{"formula": "low-density amorphous InGaZnO4 (5.53 g/cm³) containing one interstitial O2 molecule", "case": "void-adjacent site whose q = 0 configuration is triplet O2 with neither O metal-bound", "xc": "HISS", "remark": "a learned potential made the glass; not checked against measurements, and a related check on crystals missed; one site in one model", "U_eff [eV]": -0.68}
{"formula": "CoSi thermal ALD with alternating CoH(PF3)4 and SiH2I2 pulses, CoH(PF3)4 first, on CoSi(100) with mixed Co–Si termination", "case": "doses: 10 Pa for 2 s then 100 Pa for 10 s, with 5 s purges", "xc": "a mean-field microkinetic model on r²SCAN+rVV10//rev-vdW-DF2 (worse than guessing on published processes)", "remark": "this model missed its lab check; growth from the precursor alone may be false; the slab's lower magnetic state isn't used; no growth of CoSi, with solid SiP favoured; that may be false, as this functional puts deposition too far uphill", "net Co GPC at 400 °C [atoms/nm²]": 0.00, "net Si GPC at 400 °C [atoms/nm²]": 0.00}
{"formula": "the reaction CpH* → (Cp)* + H* on Ru/Si-terminated CsCl-type RuSi(110)", "xc": "RPBE//rev-vdW-DF2", "remark": "not checked against measurements", "reaction energy for separately adsorbed reactants and products [eV]": 0.39}
{"formula": "reaction MnH(CO)2(g) → Mn(CO)2(g) + H(g)", "xc": "r²SCAN-D4//ωB97X-D3(BJ)", "remark": "not checked against measurements; a ground state's spin is unsure", "energy required to break the bond at T = 0 K [eV]": 1.95}
{"formula": "gas-phase reaction ZnCl(NiPr2) → ZnCl(NHiPr) + propene", "xc": "ωB97M-V//PBE0-D3(BJ)", "remark": "not checked against measurements", "heat of reaction at 298 K (ΔH, negative if exothermic) [kJ/mol]": 75.8, "Gibbs free energy of reaction at 298 K and 1 bar [kJ/mol]": 21, "Gibbs free energy of reaction at 500 K and 1 bar [kJ/mol]": -17, "Gibbs free energy of reaction at 700 K and 1 bar [kJ/mol]": -56}
{"formula": "added boron atom in amorphous MoN", "case": "mean of the model structures", "xc": "r²SCAN", "remark": "not checked against measurements; the chain of hops may not join up in DFT; a learned potential made the glass", "zero-point correction to the activation energy of diffusion [eV]": -0.05}
{"formula": "sapphire (Al2O3)", "case": "Br substituting for O (BrO), total spin moment of 0 μB in the +1 charge state and 1 μB in the 0 charge state", "xc": "r²SCAN", "remark": "one charge is never the lowest (negative U); one vibration describes it poorly; one charge would lose its carrier to a band; such values missed their lab check", "S_HR in charge state +1, from the geometry of charge state 0": 74, "effective harmonic phonon energy of the q = +1 potential energy curve in the +1/0 configuration coordinate diagram [meV]": 39, "effective harmonic phonon energy of the q = 0 potential energy curve in the +1/0 configuration coordinate diagram [meV]": 34, "full width at half maximum of the emission band at 0 K for hole capture at charge 0 [eV]": 0.67}
{"formula": "Ga2O3 with an amorphous structure", "case": "one H2 molecule, single-cell bottleneck in a ring containing 5 gallium and 5 oxygen atoms, center-to-nearest-atom distance 1.83 Å in the pristine glass, closest approach 1.72 Å between H and O", "xc": "PBE0-D3(BJ) on r²SCAN+rVV10 geometries", "remark": "not checked against measurements; a learned potential made the glass; bonds of the glass change; for the intact gas, which may also react with the glass", "activation energy for permeation, from the gas phase to the top of the easiest path through the glass [eV]": 1.60, "migration barrier from the lowest-energy site to the highest saddle point on the most favorable path through the glass [eV]": 1.33}
{"formula": "water-solvated CH3N5", "case": "singlet, protonated at ring N; ligand, in any protonation state: 5-aminotetrazolate", "xc": "ωB97M-V/SMD//B3LYP-D4 with 12 explicit outer waters", "average total charge on the outer waters (IAO analysis) [e]": -0.09}
{"formula": "otherwise H-terminated 4H-SiC(0001)", "case": "reaction NH2* → NH* + H* (decomposition of an adsorbed fragment; the group's H moves to a surface Si atom that is two bonds from its site) at two neighbouring top atoms (Si-NH2 and bare Si), 0.98 nm² surface cell", "xc": "r²SCAN+rVV10", "remark": "not checked against measurements", "reaction energy (negative = exothermic) [eV]": 1.04}
{"formula": "bond scission of adsorbed AlH3 that gives AlH2* and H* on rhodium (111)", "xc": "harmonic transition-state theory on rev-vdW-DF2", "remark": "this method missed its lab check on barriers; a bond is so stretched that an adsorbate may be little more than its pieces", "common logarithm of the rate constant of the back reaction in s⁻¹ per site, at 300 °C and unit coverages": 12.5}
{"formula": "P42/nmc La:ZrO2 (12.5% La on the cation sublattice, 3.12% compensating V_O on the O sublattice, dopants filling adjacent (010) cation planes in sequence, indexed in the polar-phase cell)", "case": "supercell of Zr28La4O62, σ_ij = 0 for all components", "xc": "HSE06", "remark": "not checked against measurements; the tetragonal cell is distorted, and is tetragonal only on average", "orientationally averaged ε_∞": 4.62}
{"formula": "monoclinic HfO2", "sg": "P21/c, monoclinic", "case": "Cu at an interstitial site (Cu_i), lowest formation energy configuration for each q", "xc": "DD-r²SCAN", "remark": "not checked against measurements", "lowest principal value of the elastic dipole tensor for q = -1, E_F = E_VBM (positive = expansive) [eV]": 7.5, "intermediate principal value of the elastic dipole tensor (positive = expansive) for charge state -1, Fermi level at the VBM [eV]": 12.8, "largest principal value of the elastic dipole tensor in charge state -1 with the Fermi level at the VBM (positive for lattice expansion) [eV]": 21.2}
{"formula": "(0001)-oriented graphite", "case": "one impact of a neutral 14 eV Ar atom, incident axis tilted 45° from the surface normal, two top-layer C atoms 2.00 and 1.01 Å off axis, slab T = 0 K, at the time step of largest force on the projectile", "xc": "PBEsol on r²SCAN geometries", "remark": "not checked against measurements; one trajectory, not a mean", "potential energy relative to the slab at rest and the projectile at infinity [eV]": 4.88}
{"formula": "hexagonal MoSi2", "case": "Co at an interstitial site (Co_i), optimal growth conditions for doping, Co at -0.5 eV on a chemical-potential scale where the pure element is 0", "xc": "r²SCAN with HSE06 band edges + a hydrogenic model with r²SCAN's band mass", "remark": "an unsure finite-size correction; a lower state may be missing; not checked against measurements", "formation energy (charge 0, Fermi level at VBM) [eV]": 2.79}
{"formula": "cyclo[CH(SiI2)CHCHCHCH](ads) → cyclo[CH(SiI)CHCHCHCH](ads) + I(ads) on the Ni-terminated (100) surface of δ-Ni2Si, indexed with b < a < c", "xc": "harmonic transition-state theory on optB88-vdW//rev-vdW-DF2", "remark": "the same calculation in rev-vdW-DF2 missed its lab check on barriers", "log10 of the rate constant of the forward reaction in s⁻¹ at 200 °C": 11.6, "log10 of the rate constant of the forward reaction in s⁻¹ at 300 °C": 11.7, "log10 of the rate constant of the forward reaction in s⁻¹ at 400 °C": 11.8, "common logarithm of the rate constant of the back reaction in s⁻¹ per site, at 300 °C and unit coverages": 9.3}
{"formula": "GaN", "sg": "P63mc", "case": "ordered alloy with Al on 1 of 8 Ga sites, wurtzite structure, neutral Ga7AlN8 cell of symmetry P3m1, in shear on (10-10) along [-12-10], other stresses relaxed", "xc": "r²SCAN", "shear stress (true) at 1.4% applied shear strain [GPa]": 1.61, "shear stress (true) at 3.5% applied shear strain [GPa]": 4.03, "shear stress (true) at 7% applied shear strain [GPa]": 7.95, "shear stress (true) at 10.5% applied shear strain [GPa]": 11.5, "shear stress (true) at 14% applied shear strain [GPa]": 14.6, "shear stress (true) at 17.5% applied shear strain [GPa]": 17.2}
{"formula": "clean Cu(111)", "case": "reaction Ru(tmm)(CO)3 → Ru(tmm)(CO)2* + CO* (Ru(tmm)(CO)3 = tricarbonyl(trimethylenemethane)ruthenium) at a full inhibitor layer of diethyl sulfide (bound by Et2S → C4H9S* + ½ H2; 2.7 per nm²), 1.48 nm² supercell", "xc": "r²SCAN+rVV10", "remark": "the inhibitors move aside, over an unknown barrier", "d_TS(Ru–C), reacting atoms [angstrom]": 2.64, "d_TS(C–Cu), reacting atoms [angstrom]": 1.94}
{"formula": "rhombohedral BaTiO3", "sg": "R3m", "case": "F on O's site", "xc": "DD-RSH-CAM", "remark": "this method missed its lab check", "(0/+1) defect level above the top of the valence band [eV]": 3.87, "donor ionization energy (0/+1) [eV]": 1.43}
{"formula": "reaction Al(CH3CH(CH2)CH3)2(N(CH3)2)* → Al(CH3CH(CH2)CH3)2* + N(CH3)2* on Al-terminated Al3Ti(110)", "xc": "rev-vdW-DF2", "remark": "this method puts whole depositions too far uphill", "reaction energy for separately adsorbed reactants and products [eV]": -0.04}
{"formula": "hydroxylated (101) face of α-cristobalite SiO2 with 4.9 OH nm⁻² present as single silanols", "case": "band of the bend of OH bonded to Si (the higher in wavenumber of 2 such; one mode per cell) at the reacting site after the step O-H* + SiPh(OMe)3 → O-SiPh(OMe)2* + MeOH, cell area 1.6 nm²", "xc": "rev-vdW-DF2", "remark": "not checked against measurements; the product may have lower forms", "integrated IR absorption intensity per cell, polarised along the surface normal [km/mol]": 8.4}
{"formula": "La-doped layered hexagonal Al0.67Sc0.33N (12.5% of cation sites, layers held flat)", "case": "stress-free, Al26Sc16La6N48 SQS supercell, one configuration", "xc": "r²SCAN", "remark": "the same calculation in HSE06 missed its lab check", "theoretical energy gap (counting any defect levels) [eV]": 1.63}
{"formula": "isolated system of one neutral phosphorus atom and one neutral tungsten atom", "case": "lowest-energy state found, classical scattering from the repulsive branch, as a function of c.m. collision energy", "xc": "scalar-relativistic CCSD(T)", "remark": "not checked against measurements; less sure, as one determinant describes the pair poorly", "momentum transfer cross-section σ_mt at a collision energy of 100 eV [Å²]": 4.00, "momentum transfer cross-section σ_mt at a collision energy of 300 eV [Å²]": 2.47, "momentum transfer cross-section σ_mt at a collision energy of 1000 eV [Å²]": 1.29}
{"formula": "In-Ga-Zn oxide (amorphous, 3:2:1 metal atomic ratio)", "case": "Ga atom (bonded to 4 O; 2.64 Å from the defect) at interstitial H (charge -1; as a hydroxyl; nearest metals Zn at 2.3 Å, In at 2.5 Å, Ga at 2.6 Å, In at 2.8 Å and In at 3.4 Å)", "xc": "HSE06 on r²SCAN geometries", "remark": "such values missed their lab check; a learned potential made the glass; it may ionize in a larger cell; metals trap two of the electrons, and in HSE06 such forms are almost never as stable as charge +1", "NQCC C_Q for Ga-71 [MHz]": 8.7}
{"formula": "CsO6Te2", "sg": "Fd-3m, cubic", "case": "r2SCAN-relaxed structure", "xc": "r²SCAN + Boltzmann transport with a constant mean free path", "remark": "not checked against measurements; its Fermi surface is small, so slight doping could change this greatly", "relative resistivity change in a transverse magnetic field (orbital effect, averaged over three axes, B times mean free path of 100 T nm) [%]": 8.9, "relative resistivity change in a transverse magnetic field (orbital effect, averaged over three axes, B times mean free path of 1000 T nm) [%]": 300, "orbital Δρ/ρ (B ∥ I, three-axis average, Bℓ = 100 T nm) [%]": 1.1, "orbital Δρ/ρ (B ∥ I, three-axis average, Bℓ = 1000 T nm) [%]": 11}
{"formula": "zinc blende Si0.5Ge0.5", "case": "Cd substituting for Si (CdSi), atomically ordered alloy, net magnetization 2 μB/cell (q = 0), 1 μB/cell (q = -1)", "xc": "r²SCAN", "remark": "the spin is unsure; less sure for a partly filled level; such energies were too low in their lab check", "vertical optical emission energy, conduction band to defect, charge 0 before capture [eV]": 0.52, "optical ionization energy (vertical) for electron detrapping from charge -1 [eV]": 0.59, "vertical luminescence energy for valence-band hole capture, initial defect charge -1 [eV]": 0.18, "vertical photoionization energy for hole emission from charge state 0 [eV]": 0.26}
{"formula": "the reaction (CH3)3CN* + O* → CH3C(CH2)(CH3)N* + OH* on Mo(111)", "xc": "optB88-vdW//rev-vdW-DF2", "remark": "the same calculation in rev-vdW-DF2 missed its lab check", "barrier height from the separately adsorbed reactants [eV]": 1.07}
{"formula": "alpha-quartz GeO2", "case": "Al substituting for Ge (AlGe), lowest formation energy configuration for each q", "xc": "HSEsol", "remark": "the supercell may bias an open shell's anisotropy; not checked against measurements", "strain derivative of the defect formation energy, dE_f/dε, for biaxial tension in the (001) plane, q = +1, E_F at the VBM [meV/%]": -3, "lowest slope of formation energy vs. tensile strain among defect orientations, uniaxial stress along [100], charge +1, Fermi level at the valence band maximum [meV/%]": -2, "maximum strain derivative of the defect formation energy over orientations, uniaxial tension along [100], charge state +1, Fermi level at the VBM [meV/%]": 1}
{"formula": "gas-phase dissociative electron attachment e⁻ + HfF(NMe2)3 → HfF(NMe2)2 + NMe2⁻", "xc": "PBE0-D3(BJ)//ωB97X-D3(BJ)", "remark": "not checked against measurements", "thermochemical onset at 0 K [eV]": 3.52}
{"formula": "(100) crystal plane of beta-phase ZrF4, as a surface", "case": "reaction ZrH2* + 2 F* → Zr vacancy + ZrH2F2(g) at a top Zr atom (originally bonded to 6 F), 1.54 nm² surface cell", "xc": "r²SCAN+rVV10", "remark": "not checked against measurements", "etch product desorption energy [eV]": 3.52}
{"formula": "La-Ni-Al compound La5Ni2Al3", "sg": "Cmcm, orthorhombic", "case": "r2SCAN-relaxed structure, b < c < a", "xc": "r²SCAN", "resistivity–mean free path product for transport along a, constant-λ approximation [×10⁻¹⁶ Ω m²]": 29.0, "(ρ₀λ)_b, constant mean free path [×10⁻¹⁶ Ω m²]": 35.0, "c-axis ρ₀λ figure of merit in the constant-mean-free-path approximation [×10⁻¹⁶ Ω m²]": 23.3, "resistivity scaling figure of merit ρλ (constant-λ approximation, from orientation-averaged σ) [×10⁻¹⁶ Ω m²]": 28.3}
{"formula": "elementary step H2O* + I* ⟶ HI* + OH* on Al-terminated γ-phase TiAl(110)", "xc": "rev-vdW-DF2", "O-H bond length in the transition state (breaking bond) [angstrom]": 1.43, "d_TS(H-I), forming bond [angstrom]": 1.80, "ν_imag of the transition state (magnitude, slab frozen) [cm^-1]": 388, "q_Bader(ads) at the TS [e]": -0.93, "ΔZPE‡ (forward) [eV]": -0.15}